First-principles data

Calculations on Cu(hfac)(cod) adsorbed on Al-terminated θ-CuAl2(001) precovered with 3.8 CH3 per nm² (1.83 nm² cell, cod: 1,5-cyclooctadiene, hfac: hexafluoroacetylacetonate) with rev-vdW-DF2 (remark: the surface itself rearranges; a bond is so stretched that an adsorbate may be little more than its pieces; an adsorbed state may be short-lived; it may split as it lands; the search may have missed a lower arrangement of the layer) yield an adsorbate net charge from Bader charge analysis of -2.31 e, a work-function difference between the surface with and without the adsorbate of -0.25 eV and a largest harmonic frequency of the adsorbed species of 3094 1/cm.